Simulation summary

[DFT (PBEsol)] Ni2AgAl3(110) [P4/mmm, no. 123], 4.1 Å film: computed E_gap = 0.00 eV
[DFT (PBEsol)] Mg3Rh2NiIn3 [P-62m], (10-10) surface, 13.1 Å film: specific surface energy = 1.38 J m-2
[r2SCAN meta-GGA] TiVMoCo [F-43m, no. 216], neutral point defect Co_Mo, 32-atom cell: DOS near EF (about ±0.4 eV) = 0.641 states/eV per atom, spin polarization around the Fermi energy = 32.54 %, total spin magnetic moment of the cell = 4.433 Bohr magnetons, maximum atom-resolved spin moment = 1.511 Bohr magnetons
[r2SCAN meta-GGA] Y3NiGa3Sn2(10-10) [P-62m, no. 189], 6.2 Å film: DOS near EF (about ±0.2 eV) = 0.516 states/eV per atom
[r2SCAN meta-GGA] ZrTiI4, Ta substituting for Zr in a sheet, 1 in 6: total spin magnetic moment of the cell = 1 Bohr magnetons, maximum atom-resolved spin moment = 1.407 Bohr magnetons
[rVV10] Zr3VTe8 [R-3m, no. 166], point defect As_Te (next to 1 V and 2 Zr), 1 in 16: substitutional energy = 0.69 eV
[r2SCAN meta-GGA] Ti2CoIn [C2/m]: DOS near EF (about ±0.2 eV) = 0.809 states/eV per atom
[r2SCAN meta-GGA] CaRuBN [P4/nmm, no. 129], point defect Ir_Ru, 25% Ir: DOS near EF (about ±0.4 eV) = 0.424 states/eV per atom
[DFT-LDA] CdHg2ZnS4(100) [I-42m, no. 121], 5.7 Å film (remark: doubtful: it includes the strain energy of another functional's geometry): specific surface energy = 0.91 J m-2
[SCAN+rVV10] TaSi2 [P3212]: DOS near EF (about ±0.4 eV) = 0.290 states/eV per atom
[r2SCAN meta-GGA] B3N2P [I-4m2], (100) surface, 8.3 Å film: E_vac − E_CBM = 4.28 eV
[HSE06 hybrid DFT] IrRh(010) [Pmmn, no. 59], 11.4 Å film (remark: doubtful: it includes the strain energy of another functional's geometry): specific surface energy = 3.04 J m-2
[MACE-MPA-0 (machine-learned potential)] Ti6In2O [P-3m1, no. 164]: min. optical phonon freq. at Γ (imag. as negative) = 90.16 cm^-1
[optB88-vdW] zirconium pentatelluride [Cmcm, no. 63], point defect Co_Zr, 1 in 6 (remark: doubtful: the moment doesn't fit the electron count, so bands are partly filled on this k-mesh): total spin magnetic moment of the cell = 3.5 Bohr magnetons, maximum atom-resolved spin moment = 1.997 Bohr magnetons
[DFT (PBEsol)] B4P2AsSb [P-4m2, no. 115]: computed max. energy gap near EF = 0.576 eV, computed E_LUMO − E_HOMO = 0.576 eV
[r2SCAN meta-GGA] FeNi7 [P4/mmm, no. 123], neutral point defect V_Ni (site 2 of 3), 32-atom cell, Fe-rich: E_f = 1.59 eV
[PBEsol+DMFT] half-Heusler ZrPdGe(110), 4.3 Å film: maximum PM-phase persistent d-shell moment = 0.000 Bohr magnetons, maximum equal-time d-shell moment = 0.802 Bohr magnetons
[PBEsol+DMFT] Cu2FeAlO4 [P-3m1, no. 164]: maximum PM-phase persistent d-shell moment = 4.713 Bohr magnetons, maximum equal-time d-shell moment = 4.740 Bohr magnetons
[HISS] Mg2Zn3SSe4 [Imm2]: CBM effective mass = 0.18 mₑ
[HISS] CaRhSi [P4/nmm], (100) surface, 10.2 Å film (remark: doubtful: it includes the strain energy of another functional's geometry): specific surface energy = 1.22 J m-2
[r²SCAN+SOC] NbMo2Pt2Si6 [Cm, no. 8]: volume = 14.4 Å³/atom
[HISS] ordered WSe1.5Te0.5 [Pmm2, no. 25], point defect Bi_W (site 1 of 4), 1 in 8: computed E_LUMO − E_HOMO = 0.000 eV, total spin magnetic moment of the cell = 1 Bohr magnetons, maximum atom-resolved spin moment = 0.540 Bohr magnetons
[SevenNet-0 (machine-learned potential)] BaNbRhO6 [P312, no. 149]: min. optical phonon freq. at Γ (imag. as negative) = 66.71 cm^-1
[HSE06 hybrid DFT] NbWS2Te2, neutral point defect V_W in a sheet, 36-atom cell (remark: doubtful): WF = 5.18 eV
[optB88-vdW] Ir3Co4 [R3m, no. 160]: DOS near EF (about ±0.4 eV) = 1.290 states/eV per atom, spin polarization around the Fermi energy = -25.18 %, maximum atom-resolved spin moment = 1.671 Bohr magnetons
[MACE-MPA-0 (machine-learned potential)] chalcopyrite zinc tin phosphide [I-42d, no. 122], point defect Pd_Sn, 1 in 8: substitutional energy = 1.06 eV
[DFT (PBEsol)] cadmium indate [I41/amd, no. 141], point defect Si_O, 1 in 16 (remark: doubtful: the moment doesn't fit the electron count, so bands are partly filled on this k-mesh): total spin magnetic moment of the cell = 0.553 Bohr magnetons, maximum atom-resolved spin moment = 0.110 Bohr magnetons
[HSEsol] EuFe2P2 [I4/mmm]: DOS near EF (about ±0.4 eV) = 0.362 states/eV per atom, spin polarization around the Fermi energy = 29.03 %, maximum atom-resolved spin moment = 6.868 Bohr magnetons
[r2SCAN meta-GGA] Pt2NiAl3 [R3m, no. 160], neutral point defect V_Pt (next to 5 Al and 3 Ni), 24-atom cell: mean radial shift ⟨Δr⟩ of the defect's first neighbours (negative if inward) = -0.216 Å, displacement d_max of the most displaced host atom = 0.340 Å
[r²SCAN+rVV10] HfZrTi2N4(110) [P4mm, no. 99], 11.0 Å film: computed E_gap = 0.00 eV
[HSE06 hybrid DFT] NaSrBi, (10-10) surface slab, about 7 Å thick (on the ordered crystal's own axes): computed E_gap = 0.56 eV
[DFT (PBEsol)] β-NaFeO2-type cadmium germanium nitride: volume = 13.1 Å³/atom